DFT results

H4I3NSn in R3; HSE06; volume 28.1 Å³ per atom